compound	space group	functional	result
monoclinic Hg<sub>2</sub>SO<sub>4</sub>	P2/c	r²SCAN+rVV10	distance to the next valence band 0.66 eV
Sc2O3	R-3c	DFT-r2SCAN	elastic constant (C11) 334 GPa; elastic constant (C12) 160 GPa; elastic constant (C13) 119 GPa; elastic constant (C33) 265 GPa; elastic constant (C44) 92.6 GPa; elastic constant (C14) 11.9 GPa
cubic Zr<sub>6</sub>AuGa	Pm-3	DFT-r2SCAN	electrons per atom (filled shells, Zr 4d) 3.1; band centre from the Fermi level (filled shells, Zr 4d) -1.27 eV; electrons per atom (filled shells, Au 5d) 9.4; band centre from the Fermi level (filled shells, Au 5d) -5.06 eV; electrons per atom (filled shells, Ga 4s) 1.2; band centre from the Fermi level (filled shells, Ga 4s) -6.61 eV
triclinic MoSe<sub>4</sub>Br	P-1	r²SCAN+rVV10	mean electron effective mass 0.69 electron masses